Computed values

gaseous Bi(OtBu), name: (tert-butoxo)bismuth | binary-encounter-Bethe (BEB) theory on G0W0 levels//ωB97X-D3(BJ) (remark: not checked against measurements) | total electron-impact ionization cross section at 8 eV: 0.0684 Å² | total electron-impact ionization cross section at 10 eV: 0.787 Å² | total electron-impact ionization cross section at 12 eV: 1.78 Å² | total electron-impact ionization cross section at 15 eV: 3.88 Å² | total electron-impact ionization cross section at 20 eV: 8.07 Å² | total electron-impact ionization cross section at 30 eV: 13.8 Å²
[Hf(C₆H₄O₂)(OH)(H₂O)₄]+ in water, pentagonal bipyramidal, singlet, ligand bound by 2 phenolic O; ligand, in any protonation state: catecholate | ωB97M-V/SMD//B3LYP-D4 with no outer waters | intrinsic atomic orbital charge on Hf: 1.76 e | intrinsic atomic orbital charge on the catecholate ligand: -1.12 e | mean intrinsic atomic orbital charge per water ligand: 0.20 e | intrinsic atomic orbital charge on the hydroxide ligand: -0.45 e | intrinsic atomic orbital charge on the most positive H: 0.447 e
freestanding 1LG, one impact of a neutral 50 eV Ar atom, incident along the normal, aimed at a point 0.1 Å from the middle of the widest gap between the top atoms, on a line that passes 1.32 Å from C at the top and 1.36 Å from C at the top, slab at 0 K | r2SCAN molecular dynamics (remark: not checked against measurements; one trajectory, not a mean) | kinetic energy of the reflected Ar: 2.00 eV | share of its energy that the reflected Ar keeps: 4.0 % | exit angle of the reflected Ar (from the normal): 20 degrees | scattering angle of the reflected Ar (from its incident direction): 160 degrees
α-BeO, selenium-for-oxygen substitution (SeO), with the pure elements as reservoirs | r2SCAN with HSE06 band edges (remark: not converged with the cell's size; not checked against measurements) | formation energy with Fermi level in mid gap: 8.96 eV | most stable charge with Fermi level in mid gap: 0.00 e
pure Cu (fcc) Σ9 (114)[11̄0] symmetric tilt boundary, pulled along its normal at 0 K with the lateral lattice held, 54-site bicrystal 2.5 Å across at its narrowest with boundaries 12 Å apart, 450 eV cutoff | r2SCAN (remark: a lower structure of the boundary may exist; the cell's two boundaries interact; a rearranged structure's, as its atoms slid first) | mean lateral stress (at the highest normal stress, tension positive): 10.8 GPa | shear stress on the boundary plane (at the highest normal stress): 0.5 GPa
MgO, lithium–nitrogen defect pair (LiMg–NO), charge +1, spin 1/2, about C1 symmetry, nucleus: Li with 1 N at 1.90 Å and 5 O at 1.92 to 2.30 Å, part of the defect, 1.9 Å from the atom with the most spin | HSE06 (remark: this charge is never the stable one) | isotropic ⁷Li hyperfine coupling a: -2.36 MHz | axial ⁷Li hyperfine coupling b (A∥ = a + 2b): 2.62 MHz | quadrupole coupling eQVzz/h of ⁷Li: 0.18 MHz | net spin on the atom (in its Voronoi cell): -0.002 electrons | net p spin on the atom (in its PAW sphere): -0.001 electrons
near-interface Si vacancy, HfO₂/SiO₂ on (001) Si₀.₇₅Ge₀.₂₅ strained to the Si lattice, 3.1 Å into the Si0.75Ge0.25 from interface 4, the lower (001) face of Si0.75Ge0.25 against SiO2, at a site bonded to 2 Ge + 2 Si | HSE06 (remark: one site in one model) | net spin moment (charge state +1): 1 μB | shortest distance across the vacancy, Ge-Ge (charge state +1): 2.93 Å | largest Hirshfeld spin of one atom, on Si (charge state +1): 0.51 μB
shorted thin-film capacitor of wurtzite-structured Al₀.₇₅Y₀.₂₅N(0001) with N-terminated ZrN(111) as top and bottom electrodes, 8 cation planes thick, ordered alloy with zigzag chains of the rarer cation, rock-salt ZrN strained to fit the film, single domain | RPBE on r2SCAN+rVV10 geometries (remark: not checked against measurements; an electrode reconstructed; an interface reacted) | out-of-plane electric field in the film (negative if it opposes the polarization): -4.2 MV/cm
adsorbed Cl atom on free-standing monolayer 2H-WSe₂ under 2% biaxial compressive strain | HSE06 (remark: not checked against measurements) | formation energy when neutral (from Cl2 gas): 0.64 eV
reactant complex of the gas-phase protolysis Ti(N(CH3)2)3Cp + HCOOH → Ti(N(CH3)2)3(HCOO) + CpH, singlet | PBE0-D3(BJ)//ωB97X-D3(BJ) (remark: not checked against measurements) | enthalpy at 298 K relative to the separated reactants: -50.0 kJ/mol
ordered Mg₀.₂₅Zn₀.₇₅Se (No. 215), titanium at an interstitial site (Tiᵢ), an ordered alloy | r2SCAN with HSE06 band edges (remark: a lower state may be missing; less sure for a partly filled d or f shell; an unsure finite-size correction; a charge may not be stable; the host's gap may be too narrow) | transition level above valence band (+3/+2): 0.38 eV | transition level below conduction band (+3/+2): 2.26 eV
aqueous cleavage of the Si-H bond of SiF3-H by F⁻ with NH4⁺, 3 further explicit waters, etchant at 1 mol/L, its parts already together, associative path | DLPNO-CCSD(T)/CBS//B3LYP-D4 plus ωB97M-V/SMD solvation (remark: this method missed its lab check; no saddle was found, so a constrained structure stands in for it; in ωB97M-V/SMD it lies below a neighboring minimum, so is no barrier from that side) | Gibbs energy of the first transition state relative to the separated reactants (Si-F forms, 25 °C): 29.0 kJ/mol
AsGa, nitrogen–selenium defect pair (NAs–SeAs), charge 0, spin 1/2, about Cs symmetry, nucleus: Ga with 1 N at 2.04 Å, 2 As at 2.50 Å and 1 Se at 2.70 Å, with the most spin | r2SCAN on HSE06 geometries (remark: this charge is never the stable one; the cell is far too small for this state; the isotropic part lacks core polarization; in a test radical the isotropic part was over 25% off the all-electron value) | isotropic ⁶⁹Ga hyperfine coupling a: 1157 MHz | axial ⁶⁹Ga hyperfine coupling b (A∥ = a + 2b): 1.21 MHz
non-crystalline Nb₂O₅, reaction Nb-O + CH3OH → Nb-OCH3 + H-O of one molecule with one Nb-O bond, at one 2.05 Å bond picked for a low transition state, with the attacked Nb bonded to 6 O, and the leaving O to 2 Nb at an angle of 135° to the bond, with the molecule beside it, before it reacts | r2SCAN+rVV10 (remark: a learned potential made the glass) | Bader charge of the attacked Nb: 2.88 e | Bader charge of the leaving O: -1.08 e | Bader charge of the molecule's O: -1.22 e | Bader charge of the transferred H: 0.68 e
amorphous gallium zinc oxide with an atomic Ga:Zn ratio of 1:2, O atom (bonded to 1 Ga and 3 Zn at 1.92 to 2.09 Å), defect-free, quenched sample 3 | r2SCAN (remark: such values missed their lab check; a learned potential made the glass) | quadrupole coupling C_Q of ¹⁷O: -3.68 MHz | field-gradient asymmetry η: 0.24
a bilayer of GaSe-type Ga2SSe (S-Ga-Ga-Se from the bottom) sliding from AbbA BaaB to AbbA CbbC stacking, sites lettered from the bottom, anions in capitals | r2SCAN+rVV10 | lattice constant (fixed at the lone layer's): 3.664 Å
clean Ni(111), ordered monolayer of the phosphonic acid C12H27O3P (R-PO(OH)2 → RPO3* + H2, R = dodecyl), 4.81 molecules per nm², 1 per cell | optB88-vdW on rev-vdW-DF2 geometries (remark: this kind of calculation missed its lab check; such changes were mostly too negative; noisy by about 0.05 eV) | change in work function on coating: -1.13 eV
amorphous mixed oxide of indium, gallium and zinc in the atomic proportions 2:3:1, O atom (bonded to 1 In, 2 Ga and 1 Zn; 2.84 Å from the defect) at an O vacancy (charge 0; the missing O was bonded to 1 In and 2 Ga; nearest metals Ga at 1.6 Å, In at 1.7 Å, Ga at 2.8 Å, Ga at 3.2 Å and Ga at 3.6 Å) | HSE06 on r2SCAN geometries (remark: such values missed their lab check; a learned potential made the glass; includes a lasting rearrangement of the glass) | quadrupole coupling C_Q of ¹⁷O: 2.31 MHz
TiSi2 (Cmcm), Sn on Si's site, the lowest of the inequivalent sites, rich limits set by the pure elements or spontaneous vacancies, ignoring other compounds | optB86b-vdW on r2SCAN geometries (remark: not checked against measurements) | solution energy (Ti-rich, Sn from bulk Sn): 0.48 eV | solution energy (Si-rich, Sn from bulk Sn): 1.33 eV
α-Al₂O₃ (No. 167), technetium-for-aluminum substitution (TcAl), net spin 1 μB at charge +3 and 2 μB at charge +2 | DD-r2SCAN | transition level above valence band (+3/+2): 0.88 eV | transition level below conduction band (+3/+2): 9.27 eV
reaction CuI* → Cu* + I* on Al-terminated θ-CuAl2(001) precovered with 19.2 H per nm², 1.46 nm² cell | harmonic transition-state theory on RPBE//rev-vdW-DF2 (remark: the layer rearranges into a higher form than its reference, and a lower one may exist; no saddle was found on the path) | log10 of the forward rate constant in s⁻¹ (200 °C): 5.3 | log10 of the forward rate constant in s⁻¹ (300 °C): 6.7 | log10 of the forward rate constant in s⁻¹ (400 °C): 7.7 | log10 of the backward rate constant in s⁻¹ (300 °C, per site at unit coverages): 8.8 | log10 of the reaction probability per collision from the gas (300 °C, if the layer doesn't block it): 0.0
amorphous mixed oxide of indium, gallium and zinc in the atomic proportions 10:1:1, Zn atom (bonded to 4 O at 1.91 to 2.05 Å), defect-free, quenched sample 6 | r2SCAN (remark: such values missed their lab check; a learned potential made the glass) | quadrupole coupling C_Q of ⁶⁷Zn: 25.0 MHz | field-gradient asymmetry η: 0.19
zircon-type HfO₄Si, fluorine–vacancy defect pair (FO–VHf), charge -1, C1 symmetry, local vibrational mode: the highest of 3 found about its light atoms, mainly a stretch of Si-F, in a phonon gap | r2SCAN | share of the mode's kinetic energy (on the defect's F): 0.52 | share of the mode's kinetic energy (on a Si 1.61 Å from the defect's F): 0.35 | angle of the motion from the c axis (for the defect's F): 56 degrees
clean mixed-dimer 2×4 reconstruction of GaP(001), reaction Sb(CH3)3(g) → Sb(CH3)2* + CH3* (dissociative adsorption; Sb(CH3)2 goes to the P atom and CH3 to the Ga atom) at the two atoms of one dimer (bare Ga and bare P), 2.36 nm² cell | r2SCAN+rVV10 | zero-point correction to the activation barrier (from the adsorbed state): -0.05 eV | zero-point correction to the transition-state energy (relative to the separated reactants): -0.03 eV | zero-point correction to the adsorption energy before reaction: 0.02 eV | zero-point correction to the reaction energy (from the separated reactants to the product): 0.01 eV